crystal, space group, system, theory, longest distance from Sn to its first shell of neighbours [Å], mean transverse strain [%]
Cu4SnGeTe6, "Cm, #8", -1% uniaxial strain along [010], DFT-r2SCAN, 2.860, 0.281